Computed values

We ran DD-r2SCAN on the carbon–chromium complex (C_{Si}–Cr_{i}) in diamond cubic elemental silicon (in its lowest form at each charge) and found that its V_rel (q = 0) is -8.0 Å3, its minimum dE_f/dε over defect orientations for biaxial tensile strain in the (001) plane, charge state 0 is 59 meV/%, its maximum dE_f/dε over defect orientations for biaxial tensile strain in the (001) plane, charge state 0 is 68 meV/%, its lowest slope of formation energy vs. tensile strain among defect orientations, uniaxial stress along [110], charge 0 is -48 meV/% and its dE_f/dε for uniaxial stress ∥ [110] (ε > 0 in tension, q = 0, max. over orientations) is 103 meV/%.
When CaPtSi (P213) (r2SCAN structure) is calculated with LAK + Boltzmann transport with a constant relaxation time (remark: the same calculation in r2SCAN missed its lab check on Hall coefficients for a constant mean free path), the ordinary R_H at 295 K (low-field limit, negative if electron-like) is 11.8 ×10⁻¹⁰ m³/C.
When the fluorine–vacancy complex (F_{O}–V_{Mg}) in rock-salt magnesia (in its lowest form at each charge) is calculated with HSEsol (remark: not checked against measurements), the acceptor level (0/1−) above E_v is 0.70 eV, the rate of change with pressure of E_T − E_V for the (0/-1) level is 5 meV/GPa and the d(E_C − E_T)/dp, 0/-1 level is 58 meV/GPa.
When methoxo(methyl)bis(methylcyclopentadienyl)hafnium adsorbed on a full inhibitor layer of trimethoxy(propyl)silane (bound by Si(nPr)(OMe)3 + H* → SiC5H13O2* + CH4O; 2.5 per nm²) on amorphous HfO2 with 6.7×10¹⁴ OH/cm² (1.19 nm² cell) is calculated with optB88-vdW//r2SCAN+rVV10 (remark: not checked against measurements; one patch of a glass that a learned potential made), the molecular ΔE_ads (negative for binding) is -1.10 eV.
We ran r2SCAN ΔSCF on r2SCAN+rVV10 geometries on a surface Cu atom (bonded to 9 Cu, and to C of the adsorbate; 0.1 Å above the adsorbate-free surface's top heavy atom; one of 2 alike) beside the adsorbed product of the step RuCp2 → Ru(C5H5)* + C5H5* on bare Cu(111) surface (coverage 1.14 per nm²) (remark: its lab check passed, but had no case like this; the product may have lower forms) and found that its Fermi-referenced Cu 2p3/2 XPS binding energy calibrated to a single measured peak is 932.77 eV, its XPS chemical shift of Cu 2p3/2 from the substrate component is -0.03 eV, its Cu 2p3/2 initial-state shift vs. the substrate line is -0.10 eV and its final-state term of ΔE_B(Cu 2p3/2) relative to the substrate peak is 0.07 eV.
When non-polar orthorhombic (Pbcn) HfO2 with Ce on 12.5% of the cation sites, with the dopants filling adjacent cation planes in turn, normal to the polar phase's c axis (stress-free, Hf28Ce4O64 cell) is calculated with r2SCAN+rVV10, the average Bader charge of Ce is 2.44 e, the average Bader charge of Hf is 2.74 e and the average Bader charge of O is -1.35 e.
When the aqueous cleavage of the Si-Br bond of Si(SiH3)3-Br (a cluster model of silicon after a halogen's etch) by water (helped by NH3) (3 further explicit waters, etchant at 1 mol/L, direct path with no adduct) is calculated with r2SCAN-D4/SMD//B3LYP-D4 (remark: this method missed its lab check; rough, as its top isn't a saddle), the Δ‡G at 25 °C (greatest increase from the reactants or any preceding local minimum) is 31.3 kJ mol⁻¹ and the log10 of the Eyring rate constant per bond (s⁻¹) at 25 °C and 1 M etchant is 7.3.
We ran HSE06 on r2SCAN geometries on copper interstitial in amorphous In2O3 (charge +1, Fermi level at mid-gap, mean over cells' lowest sites) (remark: not checked against measurements; a learned potential made the glass; charge or spin leaves the guest in some cells; an electronic state is unsure) and found that its insertion energy relative to an isolated Cu atom is -3.82 eV.
We ran optB88-vdW//rev-vdW-DF2 on CH3O adlayer on the Ru(10-11) surface (0.93 nm² cell) and found that its adlayer energy of formation normalized per adsorbate, 9.7 adsorbates per nm², reference gases CH4, H2O and H2 is 0.50 eV and its adlayer energy of formation normalized per adsorbate, 10.8 adsorbates per nm², reference gases CH4, H2O and H2 is 0.78 eV.
When the insertion reaction Ti(CH3)Cl3 + SiH2 → Ti(SiH2CH3)Cl3 in the gas phase is calculated with ωB97X-D3(BJ), the ΔS‡ (298 K, 1 bar, singlet path, vs. separated reactants) is -137.0 J/(mol K) and the change in zero-point energy on going from the free reactants to the singlet transition state is 6.6 kJ mol⁻¹.
We ran ωB97M-V/SMD//B3LYP-D4 on aqueous-phase HF2⁻ attack cleaving the Hf–N linkage of the Hf(OH)3-NHHf(OH)3 cluster representing an oxidized hafnium nitride surface (3 further explicit waters, etchant at 1 mol/L, a path on which the metal first binds the new group) (remark: this method missed its lab check; the metal has fewer neighbors than in many solids, so may react far more easily than its film; the metal may hold too few waters; ωB97M-V's barriers on metals are below measured ones; forms with a further bridge, which can be much lower, were left out) and found that its ΔG‡ component at 25 °C from the electronic energy in vacuum is 86.1 kJ mol⁻¹, its implicit solvation contribution to the free energy barrier at 25 °C is 17.9 kJ mol⁻¹, its ZPE part of the Gibbs barrier (25 °C) is -6.6 kJ mol⁻¹, its thermal contribution to the activation enthalpy (excluding zero-point energy) at 25 °C is -0.8 kJ mol⁻¹ and its entropy term (-TΔS) of the free energy barrier at 25 °C is -0.1 kJ mol⁻¹.
We ran scalar-relativistic r2SCAN on the platinum–lead neutral-atom pair in isolation (lowest electronic state found) and found that its relative energy E_rel of the second-lowest vs. the lowest electronic configuration found at 0.5 Å is 0.81 eV, its relative energy E_rel of the second-lowest vs. the lowest electronic configuration found at 0.6 Å is 0.05 eV, its relative energy E_rel of the second-lowest vs. the lowest electronic configuration found at 0.7 Å is 0.93 eV, its relative energy E_rel of the second-lowest vs. the lowest electronic configuration found at 0.8 Å is 0.95 eV, its relative energy E_rel of the second-lowest vs. the lowest electronic configuration found at 1.1 Å is 0.99 eV and its relative energy E_rel of the second-lowest vs. the lowest electronic configuration found at 1.3 Å is 1 eV.